Calculations on Cs2NaBiCl6 (Fm-3m) with r2SCAN, of the electrons alone, at long wavelengths yield a refractive index (RI) of 1.722 and a birefringence of 0.000.
With PBE+D3, of the electrons alone, at long wavelengths, we obtain for TaNbO5 (Pmn21) a refractive index (RI) of 2.262 and a birefringence of 0.170.
With r2SCAN, of the electrons alone, at long wavelengths, we obtain for PbF2 (Amm2) a refractive index (RI) of 1.873 and a birefringence of 0.040. Measurements on PbF2 (CaF2 type, Fm-3m) find a refractive index of 1.767 (at 589 nm).
With r2SCAN, of the electrons alone, at long wavelengths, we obtain for NaVMoO6 (P3) a refractive index (RI) of 2.082 and a birefringence of 0.641.